Q: What does r²SCAN+rVV10 give for adsorbed NO on clean Cu2O(111) (coverage 0.81 per nm², intact) (remark: distant slab atoms move, so it may depend on the cell's size; the surface is metastable, as it has a lower form)?
A: The shortest N-Cu bond length between adsorbate and surface is 1.79 Å and the largest-magnitude change in N-O bond length on adsorption (signed) is 0.020 Å.